Computed values

Compound; System; Method; Remark; Result
4H-SiC; Si-site Mg next to Si-site Mg (MgSi–MgSi), 4H polytype, charge -1, spin 3/2, on the hexagonal site of Si and the quasi-cubic site of Si, about C1 symmetry, nucleus: Mg with 4 C at 2.05 to 2.17 Å, part of the defect, 2.07 Å from the atom with the most spin; DD-PBE0 on HSE06 geometries; the sign means little, as η is near 1; e²qQ/h for ²⁵Mg 12.0 MHz
MgO; Mg-site Li next to a H interstitial (Li_Mg–H_i), charge -1, spin 1/2, about C3v symmetry, nucleus: Mg with 6 O at 1.98 to 2.12 Å, 3.62 Å from the atom with the most spin, mean of 3 alike; r2SCAN on HSE06 geometries; this charge is never the stable one; "e²qQ/h for ²⁵Mg -6.93 MHz; net unpaired spin inside the atomic Voronoi polyhedron 0.005 electrons"